r2SCAN+rVV10//rev-vdW-DF2 gives the reaction CH2NH* → CH2N* + H* on Mo(110) (remark: the same calculation in rev-vdW-DF2 missed its lab check) an intrinsic activation energy of the surface step, from the adsorbed reactant of 1.09 eV and a saddle-point energy with respect to the gaseous reactant of -1.83 eV.

rev-vdW-DF2//r2SCAN+rVV10 gives the reaction F(g) → F(surface) on F/diamond(100), coverage 23.7 F nm⁻², adsorbed on the clean 2×1 reconstruction with symmetric dimers (lateral cell area of 1.01 nm²) (remark: r2SCAN+rVV10 missed its lab check on metals; a rebuilt layer, which a real surface needn't reach; r2SCAN+rVV10's magnetism here may be an artefact) an average ΔE of reaction over the coverage range from zero to the present coverage of -4.10 eV.

HISS gives the Ge_{Si}-V_{N} associate in beta-Si3N4 (P63/m) (at the N site with 3 Si neighbors (average distance 1.74 Å), spin moment 1 μB in the -2 charge state and 0 μB in the -3 charge state, with the -2 charge state in a metastable structure) (remark: it has rearranged away from the named sites) a ΔQ (-2/-3) of 2.76 amu^½ Å and a maximum ionic displacement between the -2 and -3 charge states of 0.28 Å.

HSE gives F on O's site in a stack of amorphous Al2O3 between TaN(001) electrodes with 4.8 more O per nm² (2.1 Å from the electrode's outer plane at interface 1, at a site bonded to 2 Al + 1 Ta, 8.0×10¹³ per cm²) (remark: one site in one model; only its sign was checked against measurements) an electron Schottky barrier shift (positive if the effective work function rises) of -0.17 eV.

HSE06 on r2SCAN+rVV10 geometries gives Lu-doped wurtzite Al0.83Sc0.17N with Lu on 8.33% of cation sites (zero external stress, single Al36Sc8Lu4N48 SQS cell, concerted ferroelectric switching via layered hexagonal geometry) (remark: not checked against measurements) a polarization reversal barrier of 138.8 meV per formula unit.

r2SCAN with a full core hole gives an O atom (neighbours Ga at 1.89 Å (which has 4 O), Zn at 1.97 Å (4 O), Zn at 2.01 Å (4 O), Zn at 2.04 Å (4 O); 2.21 Å from the defect) at an O vacancy (charge +2; the missing O was bonded to 2 Ga and 1 Zn; nearest metals Ga at 1.7 Å, Zn at 1.9 Å, Ga at 1.9 Å, Zn at 3.3 Å and In at 3.3 Å) in amorphous multicomponent oxide with In, Ga and Zn cations in a mole ratio of 1:1:2 (spectrum broadened by 1 eV, photon energies calibrated using the experimental ZnO peak) (remark: not checked against measurements; a learned potential made the glass; the structure isn't a minimum in HSE06; includes a lasting rearrangement of the glass) a cross section at the 1st of 2 maxima in the O K-edge NEXAFS spectrum of 1.47 Mb and an oxygen K-edge photoabsorption cross section at peak 2 of 2 of 0.38 Mb.

r²SCAN gives an In atom (neighbours O at 1.99, 2.05, 2.10 and 2.14 Å; nearest metal In at 3.16 Å; 4.4 Å from the defect) at an O vacancy (charge +1; the missing O was bonded to 2 In and 2 Zn; nearest metals In at 2.2 Å, Zn at 2.4 Å, In at 2.5 Å, Zn at 2.6 Å and Ga at 3.7 Å) in amorphous InGaZnO4 of low density (5.24 g/cm³) (remark: a learned potential made the glass; this form is never the stable one in HSE06) a s-channel spin population in the atom's projector augmented-wave sphere of 0.003 electrons, a p component of the local spin magnetization in the PAW sphere of 0.002 electrons and a local d spin magnetization in the PAW sphere of 0.001 electrons.

r²SCAN gives an O atom (bonded to 2 In and 2 Zn; 3.90 Å from the defect) at interstitial H (charge +1; as a hydroxyl; nearest metals Zn at 2.4 Å, Zn at 2.6 Å, Zn at 2.6 Å, Zn at 2.6 Å and Zn at 2.7 Å) in a-In-Zn-O (cation ratio In:Zn = 1:2) (remark: such values missed their lab check; a learned potential made the glass; the structure isn't a minimum in HSE06) a ¹⁷O quadrupole coupling C_Q (eQV_zz/h) of 2.11 MHz and an electric field gradient asymmetry parameter of 0.38.

PBE0-D3(BJ)//ωB97X-D3(BJ) predicts that gas-phase dissociative attachment (e + Sb(CF3)Cl2 → CF3⁻ + SbCl2) (remark: not checked against measurements) has a reaction threshold energy from thermochemistry at 0 K of 0.64 eV.

GGA-PBEsol predicts that the band of the umbrella of NH3 bonded to Al (3 modes per cell) on AlN(0001) with 0.75 ML NH2 and 0.25 ML NH3 on the top-layer Al atoms (lateral cell size 1.0 nm²) (remark: not checked against measurements; the slab has an unscreened polarization field; rough, from few k-points) has an IR intensity per cell summed over both in-plane directions of 42 km/mol.

r2SCAN-D4//ωB97X-D3(BJ) predicts that Ga(CH3)3 + HCOOH → Ga(HCOO)(CH3)2 + CH4 (gas-phase protonolysis) (remark: the same calculation in ωB97M-V missed its lab check on activation energies) has an enthalpy of activation at 298 K (singlet pathway, from separated reactants) of -49.0 kJ/mol.

RPBE//rev-vdW-DF2 predicts that the reaction RuCp2(g) → Ru(s) + 15/2 C(s) + 5/2 CH4(g) (remark: this method missed its lab check, putting depositions too far uphill) has an electronic energy of reaction of -3.39 eV, a free energy of reaction, ΔG_r, at 200 °C and a partial pressure of 1 bar for each gas of -4.25 eV, a free energy of reaction, ΔG_r, at 300 °C and a partial pressure of 1 bar for each gas of -4.41 eV and a free energy of reaction, ΔG_r, at 400 °C and a partial pressure of 1 bar for each gas of -4.56 eV.

r²SCAN gives the F_{O}-P_{Si} associate in alpha-quartz SiO2 (charge 0, C1 symmetry, atom: the defect's F, with 1 Si as neighbours) an on-site IFC along the stiffest principal axis (rest of the lattice fixed) of 37.1 eV/Å², an on-site force constant along the intermediate principal axis (all other atoms fixed) of 3.94 eV/Å² and a smallest eigenvalue of the on-site force-constant matrix with all other atoms held fixed of 3.51 eV/Å².

PBE0-D3(BJ) predicts that the gas-phase reaction Zr(OMe)3(OtBu) → Zr(OH)(OMe)3 + Me2C=CH2 (remark: not checked against measurements) has a ΔH_298K for the reaction of 77.2 kJ/mol and a ΔS_rxn at 298 K and 1 bar of 196 J/(mol K).

r²SCAN gives Cu (Fm-3m) (under a constant hydrostatic pressure of 4 GPa, in tension along [111], other stresses relaxed, stress and strain counted from the hydrostatic state) an ε_trans along [1-10] at ε_axial = +1% of -0.3 %, an ε_trans along [1-10] at ε_axial = +2.5% of -0.6 %, an ε_trans along [1-10] at ε_axial = +5% of -1.1 %, an ε_trans along [1-10] at ε_axial = +7.5% of -1.5 % and an ε_trans along [1-10] at ε_axial = +10% of -1.9 %.

rev-vdW-DF2 predicts that the dissociation of BOC(CH3)(CHC(CH3)(O))* into acac* and B* on Ru(10-15) (acac: acetylacetonate) (remark: this method missed its lab check) has an intrinsic activation energy of the surface step, from the adsorbed reactant of 0.82 eV.

PBEsol on HSE06 geometries gives the N_{O}-Si_{Hf} associate in monoclinic HfO2 (charge +2, spin 1/2, on the O site with 3 Hf at a mean 2.08 Å, about C1 symmetry, nucleus: O with 1 N at 1.36 Å and 2 Hf at 2.07 to 2.18 Å, 1.36 Å from the atom with the most spin) a ¹⁷O Fermi contact term of -7.83 MHz, a ¹⁷O anisotropic hfi parameter (A∥ − a)/2 of -32.0 MHz, a ¹⁷O NQCC of -10.2 MHz and a Voronoi spin population of the atom of 0.188 electrons.

optB88-vdW//rev-vdW-DF2 gives H2 on W(110) (remark: the same calculation in rev-vdW-DF2 missed its lab check on binding energies) an adsorption Gibbs free energy ΔG_ads(T, p) at T = 200 °C and p = 10 Pa, harmonic approximation of 0.58 eV, an adsorption Gibbs free energy ΔG_ads(T, p) at T = 300 °C and p = 10 Pa, harmonic approximation of 0.78 eV and an adsorption Gibbs free energy ΔG_ads(T, p) at T = 400 °C and p = 10 Pa, harmonic approximation of 0.97 eV.

B2GP-PLYP-D3(BJ)//ωB97X-D3(BJ) gives the reaction WO2F2(g) + e⁻ → WO2F⁺(g) + F⁻(g) + e⁻ (remark: not checked against measurements) a reaction threshold energy from thermochemistry at 0 K of 12.33 eV.

HSE gives an O vacancy holding one H (charge 0; as H on metal; the missing O was bonded to 3 In and 1 Ga; nearest metals Ga at 2.2 Å, In at 2.4 Å, In at 2.5 Å, In at 2.6 Å and Zn at 3.1 Å) in amorphous multicomponent oxide with In, Ga and Zn cations in a mole ratio of 1:2:1 (remark: not checked against measurements; a learned potential made the glass; it may ionize in a larger cell) an energy with respect to the mean of the two adjacent charge states (positive means this state is never stable) of 0.63 eV.

RPBE on r2SCAN geometries predicts that the recoil ejection of Ge from the surface of bare Si0.5Ge0.5(100), with buckled dimers (p(2×2)) (kick along the outward normal to the Ge atom, which has 1 Ge-Ge and 2 Ge-Si bonds to the surface and lies 0.01 Å below the highest atom, 1.22 nm² cell at 0 K) (remark: not checked against measurements) has an unrelaxed binding energy of Ge (cost of removal as a neutral atom, all atoms fixed) of 4.95 eV.

r2SCAN-D4//ωB97X-D3(BJ) gives the gas-phase ion-pair formation e⁻ + Ir(hfac)(CO)2 → Ir(hfac)(CO)⁻ + CO⁺ + e⁻ (hfac: hexafluoroacetylacetonato) (remark: not checked against measurements) a reaction threshold energy from thermochemistry at 0 K of 14.50 eV.

LAK ΔSCF on r2SCAN geometries predicts that a Zn atom (neighbours O at 1.93, 1.98 and 2.00 Å; H at 1.69 Å; nearest metal Zn at 2.83 Å; 1.69 Å from the defect) at an O vacancy holding one H (charge +1; as H on metal; the missing O was bonded to 1 In and 3 Zn; nearest metals Zn at 1.9 Å, Zn at 2.0 Å, In at 2.3 Å, Zn at 2.4 Å and Zn at 3.1 Å) in amorphous In-Zn oxide (In:Zn = 1:3) (remark: not checked against measurements; a learned potential made the glass; without the cell's charged background, about 0.2 eV higher per unit of positive charge) has a Zn 2p core-level binding energy shift relative to the Zn average in the defect-free film of 0.59 eV.

scalar-relativistic r2SCAN predicts that the H + Al system (two neutral atoms in free space) (different orbitals for different spins, lowest state found) has a ⟨S²⟩ at 0.05 Å of 2.01, a ⟨S²⟩ at 0.07 Å of 2.01, a ⟨S²⟩ at 0.1 Å of 2.01, a ⟨S²⟩ at 0.125 Å of 2.01, a ⟨S²⟩ at 0.15 Å of 2.01 and a ⟨S²⟩ at 0.2 Å of 2.01.

RPBE predicts that diffusion of the Al self-interstitial along the Σ3 (111)[1-10] symmetric tilt grain boundary in CsCl-type IrAl (remark: not checked against measurements; the defect's lowest form includes an antisite, and might come apart) has a migration barrier along [1-10] of 0.88 eV, a migration barrier along [11-2] of 0.88 eV, a lowest-direction migration energy relative to bulk of 0.38 eV and a migration barrier in the easiest direction minus the bulk's, plus the segregation energy of -7.08 eV.

LAK on r2SCAN geometries predicts that a Ga atom (bonded to 4 O; 3.98 Å from the defect) at an O vacancy (charge 0; the missing O was bonded to 3 Ga; nearest metals Ga at 1.5 Å, Ga at 1.7 Å, Ga at 2.2 Å, Ga at 3.3 Å and Ga at 3.5 Å) in Ga2O3 (amorphous) (remark: such values missed their lab check; a learned potential made the glass) has a ⁷¹Ga quadrupole coupling C_Q (eQV_zz/h) of 23.3 MHz.

r2SCAN+rVV10//rev-vdW-DF2 gives the conversion of adsorbed Mo(NH2)Br3 to adsorbed Mo(HBr)(NH)Br2 on Mo/N-terminated β-Mo2N(001) (remark: this method puts whole depositions too far uphill; may include the slab's own magnetism) a ΔE_r (each adsorbed species calculated separately) of 2.72 eV.

r²SCAN gives a Ga atom (bonded to 4 O at 1.83 to 1.91 Å) in amorphous In-Ga-Zn oxide (In:Ga:Zn = 2:1:1) (defect-free, quenched sample 4) (remark: such values missed their lab check; a learned potential made the glass) a ⁷¹Ga quadrupole coupling C_Q (eQV_zz/h) of 17.4 MHz and an electric field gradient asymmetry parameter of 0.80.

transition-state theory on HSE06-D3(BJ)//r2SCAN+rVV10 predicts that tricarbonyl(trimethylenemethane)ruthenium adsorbed on a full inhibitor layer of 3-hexyne (bound by hexyne + H* → C6H11*; 2.8 per nm²) on Cu2O(100) surface bearing 5.6 bridging OH groups per nm², representing the native oxide of copper (1.43 nm² periodic slab, gas held at 10 Pa) (remark: not checked against measurements; with estimated vibrations) has a log10 of the fractional coverage of physisorbed or chemisorbed intact molecules in equilibrium with the gas at 250 °C, not counting reactions of -9.7.

r2SCAN+rVV10//rev-vdW-DF2 predicts that Al(CH3)2ClF on the Al/Rh-terminated (110) surface of RhAl (remark: the same calculation in rev-vdW-DF2 missed its lab check) has a ΔE_form, energy zero set by solid Al and CH4, HCl, HF and H2 gases of -2.96 eV.

BEEF-vdW on rev-vdW-DF2 geometries predicts that an ordered monolayer of the carboxylic acid C19H38O2 (R-COOH → RCOO* + ½ H2, R = octadecyl) on unmodified iridium (111) (coverage 3.93 molecules nm⁻², 1 per surface cell) (remark: not checked against measurements; a thicker slab probably binds a little more strongly) has a per-molecule reaction energy ΔE_r (from the uncoated surface and gaseous reactant, ΔE_r < 0 favorable) of -1.72 eV.

HSE06 on r2SCAN geometries gives an In atom (neighbours O at 2.11, 2.18, 2.19, 2.19, 2.28 and 2.52 Å; nearest metal Zn at 3.03 Å; 4.16 Å from the defect) at interstitial H (charge 0; as H on metal; nearest metals Zn at 1.7 Å, In at 2.2 Å, Zn at 2.6 Å, Ga at 3.0 Å and Ga at 3.2 Å) in amorphous In-Ga-Zn oxide (In:Ga:Zn = 5:1:3) (remark: a learned potential made the glass; the structure isn't a minimum in HSE06; this method's Ga and In couplings were 30 to 70% too small in two measured radicals; the isotropic part lacks core polarization; this form is never the stable one in HSE06) a ¹¹⁵In isotropic hyperfine coupling constant of -26.6 MHz, a principal value of A(¹¹⁵In) with the smallest magnitude of -23.2 MHz, a principal hyperfine parameter A_ii of ¹¹⁵In (second largest in magnitude) of -28.0 MHz and an A_max(¹¹⁵In) (hyperfine principal value of largest magnitude) of -28.5 MHz.